First-principles data

formula, case, theory, remark, result
"methylated amorphous SiO2 (a model of SiOCH), with 2.8 Si-CH3 and 1.4 OH per nm²", "reaction O-H* + SiH2(NEt2)2 → O-SiH2(NEt2)* + HNEt2 (SiH2(NEt2)2 = bis(diethylamino)silane), 1.45 nm² cell, gas at 10 Pa", transition-state theory on rev-vdW-DF2//r2SCAN+rVV10, this method missed its lab check on sticking probabilities; a higher saddle may lie on the way; one patch of a glass that a learned potential made; the slab may have a lower form, "log10 of the site-normalized net reaction rate in s⁻¹ at 150 °C, with competing channels neglected 1.7; log10 of the site-normalized net reaction rate in s⁻¹ at 250 °C, with competing channels neglected 0.7; log10 of the site-normalized net reaction rate in s⁻¹ at 350 °C, with competing channels neglected 0.0; log10 of the site-normalized net reaction rate in s⁻¹ at 450 °C, with competing channels neglected -0.4"
amorphous Si3N4 with 4.3×10¹⁴ cm⁻² NH2 and 4.3×10¹⁴ cm⁻² NH, "reaction N-H* + Hf(OtBu)4 → N-Hf(OtBu)3* + tBuOH (Hf(OtBu)4 = tetrakis(tert-butoxo)hafnium) at a full inhibitor layer of acetic acid (bound by AcOH + NH2* → C2H3O2* + NH3; 4.3 per nm²), surface cell area 1.16 nm², p = 10 Pa", transition-state theory on ωB97M-V//r2SCAN+rVV10, "not checked against measurements; crowded by its periodic images; from a constrained structure, not a true saddle; its edge-sharing tetrahedra may be unusually reactive; one patch of a glass that a learned potential made; the slab has a lower form; with estimated vibrations", "log10 of the site-normalized net reaction rate in s⁻¹ at 150 °C, with competing channels neglected -21.2; log10 of the site-normalized net reaction rate in s⁻¹ at 250 °C, with competing channels neglected -18.5; log10 of the site-normalized net reaction rate in s⁻¹ at 350 °C, with competing channels neglected -16.7"